We ran r2SCAN+rVV10 on Re$_3$Te$_4$Br [P$\bar{1}$] and found that its E$_{hull}$ is 0.0 meV per atom, its cohesive energy (E$_{coh}$) is 4.67 eV per atom, its theoretical density is 9.01 g/cm3 and its formation energy with SOC is -0.200 eV per atom.